Calculated properties

Calculations on the (11-20) facet of Mg2LaZn2Sn2 [#166] (9.4 Å film) with GGA-PBEsol yield a surface energy of 0.74 J/m^2.
With HSE, we obtain for the (100) surface of MgAuCu2 [I4/mmm] (7.7 Å film) (remark: doubtful: it includes the strain energy of another functional's geometry) a surface energy of 1.15 J/m^2.
With GGA-PBEsol, we obtain for the (100) facet of TiNi3Al4 [#139] (9.7 Å film) a surface energy of 1.89 J/m^2.
Calculations on the (010) facet of Ca3Pt4Si2 [#12] (4.2 Å film) with r²SCAN+SOC yield a surface energy of 1.13 J/m^2.
Calculations on the (110) surface of CrRh [P4/mmm] (9.2 Å film) with MACE-MPA-0 (machine-learned potential) yield a surface energy of 2.29 J/m^2.
With EAM (force field), we obtain for the (001) facet of MoAl [#227] (9.3 Å film) a surface energy of 1.64 J/m^2.
With SCAN+rVV10, we obtain for the (100) facet of In3AlSb4 [#12] (21.0 Å film) (remark: doubtful: it includes the strain energy of another functional's geometry) a surface energy of 0.60 J/m^2.
With r²SCAN, we obtain for the (100) surface of Ir3Pt [I4/mmm] (5.8 Å film) a surface energy of 2.81 J/m^2.
With SevenNet-l3i5 (machine-learned potential), we obtain for the (010) facet of KGeF2Cl [#11] (8.8 Å film) a surface energy of 0.15 J/m^2.
Calculations on the (100) facet of SrRhBi [#11] (10.9 Å film) with r²SCAN yield a surface energy of 0.52 J/m^2.
With HSE, we obtain for the (11-20) surface of CsAuF6 [R-3m] (8.1 Å film) a surface energy of 0.06 J/m^2.
Calculations on the (11-20) surface of V2S3 [R-3c] (5.6 Å film) with MACE-MPA-0 (machine-learned potential) yield a surface energy of 0.66 J/m^2.